DFT results

LDA predicts that Ga2O6Zn3 [R3m] (+1.5% [11-20]/[1-100] shear strain) has a conduction-band effective mass of 0.16 m_0. optB88-vdW predicts that W2Mo2S3Se5 [Cm] (-1% biaxial strain in the (100) plane) (remark: doubtful) has a conduction-band effective mass of 0.55 m_0. r²SCAN predicts that Ba2O6PbTi [Pmm2] (uniaxial strain ε = -2.4% along [100]) has a conduction-band effective mass of 0.28 m_0. LDA predicts that BrFNa [I4/mmm] has a conduction-band effective mass of 0.59 m_0. PBEsol predicts that InN2Y [P-3m1] has a conduction-band effective mass of 0.30 m_0. PBEsol predicts that GeSiO4 [Pmn21] (+0.8% biaxial strain in the (001) plane) has a conduction-band effective mass of 0.36 m_0. PBE gives Al2AsP [Pm] a conduction-band effective mass of 0.32 m_0. PBEsol predicts that Mg5Te6Zn [P31m] (at the lattice parameters of ZnCd5Te6) has a conduction-band effective mass of 0.16 m_0. rev-vdW-DF2 gives actinium chloride (AcCl3) [P63/m] (at the lattice parameters of AcBr3) a conduction-band effective mass of 1.39 m_0. LDA gives CdS6Sn5 [Pm] (biaxial ε∥ = +1.5%, (010) plane) a conduction-band effective mass of 0.32 m_0. PBE+D4 predicts that cubic double perovskite AlO6SbSr2 has a conduction-band effective mass of 0.29 m_0. r²SCAN predicts that GaInO3 [C2/m] (at 16 gigapascals) has a conduction-band effective mass of 0.24 m_0.